monoclinic hafnium oxide, Mg_Hf-Cu_i complex, charge 0, spin 1/2, about C1 symmetry, nucleus: O with 1 Cu at 1.93 Å and 3 Hf at 2.12 to 2.19 Å, 1.93 Å from the atom with the most spin / r2SCAN on HSE06 geometries / ¹⁷O CQ -2.91 MHz / net unpaired spin inside the atomic Voronoi polyhedron 0.091 electrons